Simulation summary

Crystal & Case & Theory & Remark & Result \\
\hline
C2H4 on Ir(211) with 4.4 preadsorbed CO per nm² & slab area 1.82 × 10⁻¹⁴ cm² per cell & RPBE//rev-vdW-DF2 & the same calculation in rev-vdW-DF2 missed its lab check on clean surfaces & chemisorption or physisorption energy (negative if bound) -0.90 eV \\
MoO2I2 adsorbed on Mo(321) precovered with 7.2 CO per nm² & 1.11 nm² cell & optB88-vdW//rev-vdW-DF2 & the same calculation in rev-vdW-DF2 missed its lab check on clean surfaces; the layer rearranges into a higher form than its reference, and a lower one may exist; it may split as it lands & chemisorption or physisorption energy (negative if bound) -4.64 eV; adsorption energy difference from the bare surface (positive if weaker) 2.26 eV \\
H2O2 on Rh(111) with 3.0 preadsorbed PF3 per nm² & slab area 1.01 × 10⁻¹⁴ cm² per cell & RPBE//rev-vdW-DF2 & the same calculation in rev-vdW-DF2 missed its lab check on clean surfaces & chemisorption or physisorption energy (negative if bound) -0.05 eV \\
chd adsorbed on Ru(0001) precovered with 11.8 H per nm² & 1.02 nm² cell, chd: 1,3-cyclohexadiene & optB88-vdW//rev-vdW-DF2 & the same calculation in rev-vdW-DF2 missed its lab check on clean surfaces & chemisorption or physisorption energy (negative if bound) -1.62 eV; adsorption energy difference from the bare surface (positive if weaker) 0.67 eV \\